Task: estimate the PBEsol result for Cs2LiCrH6 in P-3m1.
Answer: electron effective mass 1.43 electron masses

Q: What does PBEsol give for Ba2 S2 Se2 Sn1 in P2$_1$/m, no. 11 (remark: doubtful)?
A: The electron effective mass is 0.33 electron masses.

Task: estimate the PBEsol result for Cs1 Se4 Ta1 Tl2 in I$\bar{4}$2m, no. 121.
Answer: electron effective mass 1.10 electron masses

Task: estimate the r2SCAN result for Ca1 O6 Se1 Zr1 in P312, no. 149 ((11$\bar{2}$0) in-plane biaxial strain of +0.8%).
Answer: electron effective mass 0.58 electron masses